The initial uptake of bis(ethylcyclopentadienyl)ruthenium after the inhibitor trimethoxy(propyl)silane (100 Pa; a layer with a one-molecule gap in each cell wherever it stays) on adsorbate-free Ru(0001) against non-crystalline Si3N4 with 4.3 NH2 and 4.3 NH per square nanometre (precursor at 10 Pa) was studied in transition-state theory on rev-vdW-DF2//r2SCAN+rVV10 (no better than guessing on published processes) (remark: this method missed its lab check on sticking probabilities; first steps on ideal surfaces, not a film's selectivity; one patch of a glass that a learned potential made; the slab has a lower form; this approach missed its lab check on selectivity; uptake on Si3N4 is rough), where its log10 of the uptake rate ratio of Ru(0001) to Si3N4 at 150 °C equals 24.3, its log10 of the uptake rate ratio of Ru(0001) to Si3N4 at 250 °C equals 20.7 and its log10 of the uptake rate ratio of Ru(0001) to Si3N4 at 350 °C equals 18.2.